DFT results

| formula | case | functional | result |
|---|---|---|---|
| [AuCl(H2O)3]²⁺(aq) | square planar, singlet | B3LYP-D4/C-PCM with no outer waters | bond distance d(O–H) for the H with the most positive atomic charge 0.982 Å; zero-point energy 206.9 kJ mol⁻¹; number of atoms directly bonded to the gold atom 4 |
| [Ru(C3H5NO2S)(H2O)3]⁺(aq) | octahedral, doublet, ligand bound by 1 amine N, 1 carboxyl O and 1 thiol S; ligand, in any protonation state: L-cysteinate | B3LYP-D4/C-PCM with no outer waters | bond distance d(O–H) for the H with the most positive atomic charge 0.972 Å; zero-point energy 438.4 kJ mol⁻¹; number of atoms directly bonded to the ruthenium atom 6 |
| aqueous [Ni(CHO2)(H2O)5]⁺ | octahedral, triplet, ligand bound by 1 carboxyl O; ligand, in any protonation state: formate | B3LYP-D4/C-PCM with no outer waters | bond distance d(O–H) for the H with the most positive atomic charge 0.971 Å; zero-point energy 386.8 kJ mol⁻¹; number of atoms directly bonded to the nickel atom 6 |
| aqueous species Si(C2O4)2(OH)(H2O)⁻ | octahedral, singlet, ligand bound by 4 carboxyl O; ligand, in any protonation state: oxalate | B3LYP-D4/C-PCM with no outer waters | bond distance d(O–H) for the H with the most positive atomic charge 0.974 Å; zero-point energy 255.0 kJ mol⁻¹; number of atoms directly bonded to the silicon atom 6 |
| aqueous [Ni(C2H6O7P2)(H2O)4] | octahedral, triplet, ligand bound by 2 phosphoryl O, protonated at alcohol O and phosphoryl O ×2; ligand, in any protonation state: 1-hydroxyethane-1,1-diphosphonate | B3LYP-D4/C-PCM with no outer waters | bond distance d(O–H) for the H with the most positive atomic charge 0.973 Å; zero-point energy 545.1 kJ mol⁻¹; number of atoms directly bonded to the nickel atom 6 |
| aqueous [Fe(CN)2(H2O)4] | octahedral, quintet, ligand bound by 2 C; ligand, in any protonation state: cyanide | B3LYP-D4/C-PCM with no outer waters | bond distance d(O–H) for the H with the most positive atomic charge 0.971 Å; zero-point energy 290.5 kJ mol⁻¹; number of atoms directly bonded to the iron atom 6 |
| aqueous [SiO(C3H4O3)(OH)2]²⁻ | tetrahedral, singlet, ligand bound by 1 alcohol O; ligand, in any protonation state: L-lactate | B3LYP-D4/C-PCM with no outer waters | bond distance d(O–H) for the H with the most positive atomic charge 0.968 Å; zero-point energy 275.1 kJ mol⁻¹; number of atoms directly bonded to the silicon atom 4 |
| aqueous [Pb(H3SiO4)(H2O)3]⁺ | distorted seesaw, singlet, ligand bound by 1 O, protonated at O ×3; ligand, in any protonation state: silicate | B3LYP-D4/C-PCM with no outer waters | bond distance d(O–H) for the H with the most positive atomic charge 0.969 Å; zero-point energy 313.8 kJ mol⁻¹; number of atoms directly bonded to the lead atom 4 |
| [BaF(OH)(H2O)7](aq) | distorted tricapped trigonal prismatic, singlet | B3LYP-D4/C-PCM with no outer waters | bond distance d(O–H) for the H with the most positive atomic charge 0.970 Å; zero-point energy 461.9 kJ mol⁻¹; number of atoms directly bonded to the barium atom 9 |
| [Ga(C3H5NO2S)(H2O)3]⁺(aq) | octahedral, singlet, ligand bound by 1 amine N, 1 carboxyl O and 1 thiol S; ligand, in any protonation state: L-cysteinate | B3LYP-D4/C-PCM with no outer waters | bond distance d(O–H) for the H with the most positive atomic charge 0.973 Å; zero-point energy 435.3 kJ mol⁻¹; number of atoms directly bonded to the gallium atom 6 |
| [Zn(HO2)(OH)(H2O)3](aq) | distorted trigonal bipyramidal, singlet, ligand bound by 1 O, protonated at O; ligand, in any protonation state: peroxide | B3LYP-D4/C-PCM with no outer waters | bond distance d(O–H) for the H with the most positive atomic charge 0.972 Å; zero-point energy 266.0 kJ mol⁻¹; number of atoms directly bonded to the zinc atom 5 |
| [Sn(HO2)(OH)5]²⁻ anion in water | octahedral, singlet, ligand bound by 1 O, protonated at O; ligand, in any protonation state: peroxide | B3LYP-D4/C-PCM with no outer waters | bond distance d(O–H) for the H with the most positive atomic charge 0.969 Å; zero-point energy 210.3 kJ mol⁻¹; number of atoms directly bonded to the tin atom 6 |
| aqueous [Ce(C2H3O2)(H2O)7]²⁺ | tricapped trigonal prismatic, doublet, ligand bound by 2 carboxyl O; ligand, in any protonation state: acetate | B3LYP-D4/C-PCM with no outer waters | bond distance d(O–H) for the H with the most positive atomic charge 0.971 Å; zero-point energy 566.8 kJ mol⁻¹; number of atoms directly bonded to the cerium atom 9 |
| [TeCl(OH)3(H2O)2](aq) | distorted octahedral, singlet | B3LYP-D4/C-PCM with no outer waters | bond distance d(O–H) for the H with the most positive atomic charge 0.971 Å; zero-point energy 228.3 kJ mol⁻¹; number of atoms directly bonded to the tellurium atom 6 |
| aqueous species Pb(C6H5O7)(H2O)2⁻ | roughly square pyramidal, singlet, ligand bound by 1 alcohol OH and 2 carboxyl O, protonated at coordinated alcohol O; ligand, in any protonation state: citrate | B3LYP-D4/C-PCM with no outer waters | bond distance d(O–H) for the H with the most positive atomic charge 0.971 Å; zero-point energy 430.6 kJ mol⁻¹; number of atoms directly bonded to the lead atom 5 |
| [Fe(C2H5NO2)(OH)(H2O)4]²⁺(aq) | octahedral, sextet, ligand bound by 1 carboxyl O, protonated at amine N; ligand, in any protonation state: glycinate | B3LYP-D4/C-PCM with no outer waters | bond distance d(O–H) for the H with the most positive atomic charge 0.972 Å; zero-point energy 510.7 kJ mol⁻¹; number of atoms directly bonded to the iron atom 6 |